Computed values

tetragonal BeCdGe2P4 (I-4)
functional: DFT (r2SCAN)
remark: signs depend on the cell's orientation
electronic contribution to the Pockels coefficient r41: 2.55 pm/V
electronic contribution to the Pockels coefficient r63: 2.65 pm/V
electronic contribution to the Pockels coefficient r51: 0.50 pm/V
electronic contribution to the Pockels coefficient r13: 0.52 pm/V

orthorhombic YAgSe2 (P212121)
functional: DFT (r2SCAN)
remark: signs depend on the cell's orientation
electronic contribution to the Pockels coefficient r63: 0.05 pm/V
electronic contribution to the Pockels coefficient r41: 0.05 pm/V
electronic contribution to the Pockels coefficient r52: 0.05 pm/V

triclinic BaBi2F12 (P1)
functional: r2SCAN and r2SCAN+rVV10
remark: signs depend on the cell's orientation
electronic contribution to the Pockels coefficient r33: -0.75 pm/V
electronic contribution to the Pockels coefficient r13: -0.46 pm/V
electronic contribution to the Pockels coefficient r23: -0.55 pm/V
electronic contribution to the Pockels coefficient r12: -0.02 pm/V
electronic contribution to the Pockels coefficient r11: 0.23 pm/V
electronic contribution to the Pockels coefficient r51: -0.44 pm/V

rhombohedral COS (R3m)
functional: r2SCAN and r2SCAN+rVV10
remark: signs depend on the cell's orientation
electronic contribution to the Pockels coefficient r51: -0.35 pm/V
electronic contribution to the Pockels coefficient r13: -0.55 pm/V
electronic contribution to the Pockels coefficient r22: -0.48 pm/V
electronic contribution to the Pockels coefficient r33: 0.12 pm/V

chalcopyrite InAlAs2
functional: r2SCAN and r2SCAN+rVV10
remark: signs depend on the cell's orientation
electronic contribution to the Pockels coefficient r63: -2.60 pm/V
electronic contribution to the Pockels coefficient r41: -2.67 pm/V

orthorhombic Sr2MgBiSb (Cmc21)
functional: r2SCAN and r2SCAN+rVV10
remark: signs depend on the cell's orientation
electronic contribution to the Pockels coefficient r23: 0.49 pm/V
electronic contribution to the Pockels coefficient r42: 0.47 pm/V
electronic contribution to the Pockels coefficient r51: -0.49 pm/V
electronic contribution to the Pockels coefficient r33: 0.68 pm/V
electronic contribution to the Pockels coefficient r13: -0.48 pm/V

orthorhombic Sn4OF6 (P212121)
functional: DFT (r2SCAN)
remark: signs depend on the cell's orientation
electronic contribution to the Pockels coefficient r63: 0.15 pm/V
electronic contribution to the Pockels coefficient r52: 0.15 pm/V
electronic contribution to the Pockels coefficient r41: 0.15 pm/V

tetragonal BiCu2GaSe4 (I-42m)
functional: r2SCAN and r2SCAN+rVV10
remark: signs depend on the cell's orientation
electronic contribution to the Pockels coefficient r41: 1.65 pm/V
electronic contribution to the Pockels coefficient r63: 1.45 pm/V

orthorhombic Ba4GeSiS8 (Pmc21)
functional: r2SCAN and r2SCAN+rVV10
remark: signs depend on the cell's orientation
electronic contribution to the Pockels coefficient r42: -0.13 pm/V
electronic contribution to the Pockels coefficient r51: 0.12 pm/V
electronic contribution to the Pockels coefficient r23: -0.14 pm/V
electronic contribution to the Pockels coefficient r13: 0.11 pm/V
electronic contribution to the Pockels coefficient r33: 0.14 pm/V

monoclinic RbBe2F5 (C2)
functional: DFT (r2SCAN)
remark: signs depend on the cell's orientation
electronic contribution to the Pockels coefficient r43: 0.06 pm/V
electronic contribution to the Pockels coefficient r32: 0.06 pm/V
electronic contribution to the Pockels coefficient r63: -0.02 pm/V
electronic contribution to the Pockels coefficient r52: -0.02 pm/V
electronic contribution to the Pockels coefficient r12: -0.10 pm/V
electronic contribution to the Pockels coefficient r41: -0.02 pm/V

rhombohedral Ca2ZrSnO6 (R3)
functional: DFT (r2SCAN)
remark: signs depend on the cell's orientation
electronic contribution to the Pockels coefficient r33: 0.63 pm/V
electronic contribution to the Pockels coefficient r22: -0.28 pm/V
electronic contribution to the Pockels coefficient r11: 0.02 pm/V
electronic contribution to the Pockels coefficient r13: 0.00 pm/V
electronic contribution to the Pockels coefficient r51: 0.00 pm/V
electronic contribution to the Pockels coefficient r41: 0.00 pm/V

cubic BaSrAuSb (F-43m)
functional: r2SCAN and r2SCAN+rVV10
remark: signs depend on the cell's orientation
electronic contribution to the Pockels coefficient r41: 0.93 pm/V